First-principles data

Formula  Symmetry  System  Theory  Result
TaMoCo6  P-6m2  on the lattice of TaMoRh6  LDA (VWN)  density of states N(E) averaged over approximately EF ± 0.2 eV 1.115 states/eV per atom; spin polarisation near the Fermi level -45.69 %; maximum local spin moment 0.653 Bohr magnetons
V4N2AsSb  P-6m2, no. 187  same cell size and shape as Ti4N2AsSb  LAK  density of states N(E) averaged over approximately EF ± 0.2 eV 0.981 states/eV per atom
VRe  Pm-3m, no. 221  -  GW (G0W0@PBE)  density of states N(E) averaged over approximately EF ± 0.2 eV 0.378 states/eV per atom; mean carrier speed at the Fermi energy 4.550 10⁵ m/s
ZnCuAg4  C2/m, no. 12  -  DFT (PBEsol)  density of states N(E) averaged over approximately EF ± 0.2 eV 0.269 states/eV per atom
V5Au  Cmmm, no. 65  -  DFT (LDA)  density of states N(E) averaged over approximately EF ± 0.2 eV 0.964 states/eV per atom
Zr3Mg2  R-3m  on the lattice of Ti3Mg2  DFT (LDA)  density of states N(E) averaged over approximately EF ± 0.2 eV 1.120 states/eV per atom
TiNiSi4  R-3m, no. 166  -  DFT (r2SCAN)  density of states N(E) averaged over approximately EF ± 0.2 eV 0.325 states/eV per atom; direction-averaged Drude plasma frequency 3.255 eV; direction-averaged resistivity scaling figure of merit (ρ0λ) 21.66 10⁻¹⁶ Ω m²; in-plane ρλ product 24.25 10⁻¹⁶ Ω m²
WMoPtAl  F-43m  -  DFT (r2SCAN)  density of states N(E) averaged over approximately EF ± 0.2 eV 0.706 states/eV per atom; mean carrier speed at the Fermi energy 3.699 10⁵ m/s